Crystal & System & Functional & Remark & Segregation energy from a substitutional site in bulk Cu (negative if bound) (most stable site) [eV] \\
\hline
Ta at the Σ9 (114)[1-10] symmetric tilt grain boundary in fcc Cu & one solute atom per 1.08 nm² & DFT-r2SCAN & this method missed its lab check & -0.60 \\